First-principles data

MACE-MPA-0 (machine-learned potential) predicts that MgSnCl6 (P312) has a bulk modulus of 28 GPa.

r²SCAN+D3(BJ)-ATM predicts that InGa3Al2N6 (C222) has a calculated smallest direct gap of 2.241 eV.